According to r2SCAN + Boltzmann transport with a constant relaxation time, Pt5InAs (space group P4/mmm) (r2SCAN structure) (remark: this method missed its lab check on Hall coefficients for a constant mean free path; a component's sign depends on the scattering that is assumed) has an ordinary weak-field Hall coefficient at 295 K (negative if electron-like) (field along a) of 13.0 ×10⁻¹⁰ m³/C, an ordinary weak-field Hall coefficient at 295 K (negative if electron-like) (field along c) of 5.06 ×10⁻¹⁰ m³/C and an ordinary weak-field Hall coefficient at 295 K (negative if electron-like) (averaged over directions) of 10.4 ×10⁻¹⁰ m³/C. At the BEEF-vdW on rescaled rev-vdW-DF2 geometries level, substitutional Si at the Ni site 0.2 Å below the Al/Ni-terminated NiAl(110) surface (remark: the same calculation in rev-vdW-DF2 missed its lab check on pure metals) shows a substitution energy (Si taken from solid Si, Ni returned to ferromagnetic solid Ni) of 0.87 eV and a segregation energy (from the like site 4.2 Å deep, negative if this site is favored) of -1.25 eV. At the r2SCAN with semicore states level, a Ga atom (bonded to 4 O at 1.79 to 1.95 Å) in amorphous InGaZnO4 (defect-free quenched configuration #1) (remark: such values missed their lab check; a learned potential made the glass) shows a quadrupole coupling C_Q of ⁷¹Ga of 24.1 MHz. According to RPBE ΔSCF on r2SCAN+rVV10 geometries, an O atom (bonded to C and Si) of intact adsorbed Si(nPr)(OMe)3 on pristine Cu(111) (surface coverage 0.67 nm⁻²) (remark: its lab check passed, but had no case like this) has a core-level O 1s binding energy (from the Fermi level, calibrated to one measured line) of 532.91 eV.